First-principles data

SrMnGe2O6 (C2/c, No. 15) / r2SCAN+U / stiffness coefficient c11 173 GPa / stiffness coefficient c12 78.6 GPa / stiffness coefficient c13 69.0 GPa / stiffness coefficient c22 139 GPa / stiffness coefficient c23 66.3 GPa / stiffness coefficient c33 190 GPa
CoTi2Se4 (C2/m, No. 12) / r2SCAN / largest sphere-integrated spin magnetisation 1.84 Bohr magnetons
TiTaInC (P-6m2, No. 187) / r2SCAN / volume-normalized absorption cross section of a small nanosphere in water (400–700 nm) 12 μm²/μm³ / volume-normalized absorption cross section of a small nanosphere in water (700–1350 nm) 5.1 μm²/μm³
CrNb2Te6 (P-1, No. 2) / r2SCAN+rVV10 / electron occupation of the 5p subshell per tellurium atom 4.2 / centroid of the occupied Te 5p PDOS (EF = 0) -2.79 eV
CrH2P3O10 (P2_1/c, No. 14) / r2SCAN+U / electron occupation of the 2p subshell per oxygen atom 5.0 / VBM-referenced center of mass of the occupied O 2p partial DOS -3.95 eV
CoIrTe4 (P2/m, No. 10) / r2SCAN+rVV10 / electron occupation of the 3d subshell per cobalt atom 8.0 / centroid of the occupied Co 3d PDOS (EF = 0) -1.54 eV / electron occupation of the 5d subshell per iridium atom 8.1 / centroid of the occupied Ir 5d PDOS (EF = 0) -2.84 eV / electron occupation of the 5s subshell per tellurium atom 1.9 / centroid of the occupied Te 5s PDOS (EF = 0) -11.58 eV
Pd9GaSn2 (I4mm, No. 107) / r2SCAN / stiffness coefficient c11 213 GPa / stiffness coefficient c12 148 GPa / stiffness coefficient c13 147 GPa / stiffness coefficient c33 214 GPa / stiffness coefficient c44 63.6 GPa / stiffness coefficient c66 62.7 GPa
SrCu2GeS4 (P3_221, No. 154) / r2SCAN / shear modulus μ 33.0 GPa / Young's modulus 84.6 GPa / Poisson ratio 0.28 / crystallographic density Dx 4.17 g/cm3 / modulus of hydrostatic compression 64.7 GPa / A^U 0.01 [observed: SrCu2GeS4 (trigonal): density 4.12 g/cm³ (calculated from X-ray cell)]
CsLiPuBr6 (P-31c, No. 163) / r2SCAN+rVV10 / calculated minimum vertical gap between the valence and conduction bands 1.03 eV / calculated band gap including spin-orbit coupling 1.15 eV
CoIr2Ga3 (P4/mmm, No. 123) / r2SCAN / unscreened Drude ħω_p 4.45 eV / minimum unscreened plasma energy over polarizations 2.81 eV / lowest plasmon excitation energy 20.52 eV / −ε1/ε2 at 633 nm 0.04 / αs (opaque sample) 45 % / T_lum (film thickness 10 nm) 30 %
Ni2RuIr (I-4m2, No. 119) / r2SCAN / optical dielectric constant (real part, 633 nm) -26 / imaginary part of the dielectric function at 633 nm 53
Ga2SnGeS6 (Fdd2, No. 43) / r2SCAN+rVV10 / electron occupation of the 4s subshell per germanium atom 1.2 / VBM-referenced center of mass of the occupied Ge 4s partial DOS -10.32 eV / electron occupation of the 4p subshell per germanium atom 2.1 / electron occupation of the 3p subshell per sulfur atom 4.5 / VBM-referenced center of mass of the occupied S 3p partial DOS -2.59 eV
MoPd3Pt3 (P6_3/m, No. 176) / r2SCAN / resistivity–mean free path product along the worst axis 22.1 ×10⁻¹⁶ Ω m²
Mg8Cu (I4/mmm, No. 139) / r2SCAN / average Bader volume of Mg 18.1 Å3 / average Bader volume of Cu 40.1 Å3
TaAl (Cmcm) / r2SCAN / N_5d(EF) of Ta in states/(eV·Ta atom) 0.74 / N_3p(EF) of Al in states/(eV·Al atom) 0.16
CoRh4Zn2Sn (P4/mmm, No. 123) / r2SCAN / average Bader volume of Co 10.8 Å3 / average Bader volume of Rh 16.4 Å3 / average Bader volume of Zn 10.6 Å3 / average Bader volume of Sn 14.2 Å3
Ge5SbTe7 (Cm, No. 8) / r2SCAN+rVV10 / ⟨q_Bader⟩(Ge) 0.40 e / ⟨q_Bader⟩(Sb) 0.55 e / ⟨q_Bader⟩(Te) -0.37 e
GeN4H10F6 (P2_1/c, No. 14) / r2SCAN+rVV10 / splitting of the top two valence bands 0.00 eV
Ni2Pd2Pt (Immm, No. 71) / r2SCAN / DOS at EF 1.07 per eV per atom
Zr2VNi4As4 (Pm, No. 6) / r2SCAN / electric field gradient Vzz at V 0.86 ×10²¹ V/m² / EFG asymmetry (V) 0.85 / magnitude of e²qQ/h at the V site 1.08 MHz / highest nuclear quadrupole resonance frequency of vanadium 0.214 MHz
RhIrPdPt (R3m, No. 160) / r2SCAN / V/N 14.5 Å³/atom
Fe2O(CO3)2 (P321, No. 150) / HSE06 / largest sphere-integrated Fe moment magnitude 3.71 Bohr magnetons
Cu6Zn (R-3) / r2SCAN / compression modulus 155 GPa
Mn2Ni (Pnma, No. 62) / r2SCAN / compression modulus 114 GPa